MnAs$_2$O$_6$ in P$\bar{3}$1m; r2SCAN; elastic shear modulus 75 GPa; Young's modulus 194 GPa
ordered Mg$_{0.5}$Zn$_{0.5}$Te$_{0.5}$Se$_{0.5}$ in Pca2$_1$, temperature: 900, bands: hse06, carriers: electrons, doping: 19; perturbation theory (r2SCAN); high-frequency dielectric constant used as input to AMSET 5.8